First-principles data

At the DFT (PBEsol) level, migration of B interstitials along the (011) twin boundary in TiSi2 with the C54 structure (with a the shortest axis and c the longest) (remark: not checked against measurements) shows a defect formation energy at the boundary minus that of the same defect in bulk TiSi2 of -0.11 eV.